DFT results

At the r2SCAN with HSE06 band edges level, the Ta_{W} defect in triclinic WO3 [No. 2] (Wyckoff position 2i (0.25, 0.53, 0.72), at the chemical potential limit that most favours the defect) shows a defect formation energy at the valence band maximum (q = 0) of 1.94 eV and a defect formation energy at the valence band maximum (q = -1) of 2.60 eV. At the r2SCAN with HSE06 band edges level, the F_{S} defect in Ruddlesden–Popper Nd2Ti2O5S2 (optimal growth conditions for forming the defect) (remark: further charges may be stable) shows a defect formation energy at the valence band maximum (q = 0) of 0.59 eV. At the r2SCAN with HSE06 band edges level, the Ba_{La} defect in BaLa2O4 [No. 227] (optimal growth conditions for forming the defect) (remark: further charges may be stable) shows a defect formation energy at the valence band maximum (q = 0) of 1.36 eV and a defect formation energy at the valence band maximum (q = -1) of 2.19 eV. At the r2SCAN with HSE06 band edges level, the Sr_{Si} defect in Si (optimal growth conditions for forming the defect) shows a defect formation energy at the valence band maximum (q = 0) of 4.58 eV, a defect formation energy at the valence band maximum (q = -1) of 5.28 eV and a defect formation energy at the valence band maximum (q = -2) of 6.35 eV. At the r2SCAN with HSE06 band edges level, Ce on In's site in CuAu-ordered InGaP2 [P-4m2] (in the growth that favours it most) (remark: further charges may be stable) shows a defect formation energy at the valence band maximum (q = +1) of 2.18 eV and a defect formation energy at the valence band maximum (q = 0) of 2.46 eV. According to r2SCAN with HSE06 band edges, Cr on Hf's site in Hf7ZrO16 [P1] (site 1a at 0.53 0.03 0.56, in the growth that favours it most) has a defect formation energy at the valence band maximum (q = -4) of 19.47 eV. According to r2SCAN with HSE06 band edges, Cu on Mg's site in Cu2MgO4 [I41/a] (in equilibrium with the phases into which the crystal would decompose) has a defect formation energy at the valence band maximum (q = 0) of 0.67 eV. According to r2SCAN with HSE06 band edges, the Ti_{Al} defect in Al2Si2O7 [No. 15] (optimal growth conditions for forming the defect) has a defect formation energy at the valence band maximum (q = 0) of 0.57 eV. At the r2SCAN with HSE06 band edges level, the N_{O} defect in alpha-PbO2-type SnO2 [No. 60] (optimal growth conditions for forming the defect) shows a defect formation energy at the valence band maximum (q = +2) of -0.04 eV. According to r2SCAN with HSE06 band edges, the V_{W} defect in La2W2O9 [No. 2] (Wyckoff position 2i (0.22, 0.94, 0.27), at the chemical potential limit that most favours the defect) has a defect formation energy at the valence band maximum (q = -6) of 21.33 eV. At the r2SCAN with HSE06 band edges level, the Ti_{i} defect in dolomite-type BaTi(BO3)2 (optimal growth conditions for forming the defect) (remark: further charges may be stable; The perfect crystal gains by a distortion that a defect or a carrier set off in another calculation, so it is probably unstable at 0 K, and these numbers are for the undistorted form) shows a defect formation energy at the valence band maximum (q = +2) of -3.89 eV. According to r2SCAN with HSE06 band edges, Mn on Sc's site in YScO3 [Pnma] (in the growth that favours it most) (remark: further charges may be stable) has a defect formation energy at the valence band maximum (q = 0) of 0.37 eV.